Simulation summary

Formula, Space group, Case, Theory, Specific surface energy [J/m²]
RbScHgBr6, P312, "(11-20) surface, 14.1 Å film", r2SCAN+D3(BJ), 0.16